Computed values

InGaZnO4 (amorphous), O atom (bonded to 2 In, 1 Ga and 1 Zn; 2.58 Å from the defect) at an O vacancy holding one H (charge +1; as H on metal; the missing O was bonded to 2 In and 2 Zn; nearest metals In at 2.0 Å, Zn at 2.2 Å, Zn at 2.2 Å, In at 2.6 Å and Zn at 3.2 Å) by r2SCAN meta-GGA (remark: such values missed their lab check; a learned potential made the glass) → ¹⁷O quadrupole coupling constant (C_Q) -2.51 MHz, asymmetry parameter of the nuclear quadrupole interaction 0.88